Simulation summary

crystal; space group; theory; εs
Ga3AsO6; P-3, No. 147; r²SCAN+D4; 9.8
TaLiO2; P63/mmc, No. 194; hybrid DFT (HSE06); 14.4